At the r2SCAN level, SnGe3STe3 (space group Pm) shows a volume of 27.9 Å³ per atom. At the PET-OMat-S (machine-learned potential) level, intermetallic Ca3RhCu (space group Pmmn) shows a volume of 25.5 Å³ per atom. At the PBEsol level, AgLaOSe (space group P4/nmm) shows a volume of 19.2 Å³ per atom. At the PBEsol level, MgZn2Se3 (space group I-4m2) shows a volume of 23.6 Å³ per atom. At the r²SCAN+SOC level, rhodium tungsten oxide (Rh2WO6) (space group P42/mnm) shows a volume of 10.8 Å³ per atom. According to HSE06, intermetallic VPtPd6 (space group P4/mmm) (remark: doubtful) has a volume of 14.9 Å³ per atom. According to PBEsol, Rh2SnPb3 (space group Fmm2) has a volume of 21.0 Å³ per atom. According to SevenNet-l3i5+D3(BJ) (machine-learned potential), rubidium chloride (RbCl2) (space group I4/mmm) has a volume of 34.0 Å³ per atom. According to PBEsol, palladium cobalt nickel germanide (Pd2CoNiGe2) (space group P-4m2) has a volume of 13.2 Å³ per atom. According to r2SCAN, Ga4PBi2Sb (space group P-42m) has a volume of 27.9 Å³ per atom. At the PET-OMat-S (machine-learned potential) level, intermetallic Ta7Ir6 (space group R-3m) shows a volume of 16.6 Å³ per atom. At the MACE-MPA-0 (machine-learned potential) level, intermetallic La3Li3Bi4 (space group I-43d) shows a volume of 27.0 Å³ per atom.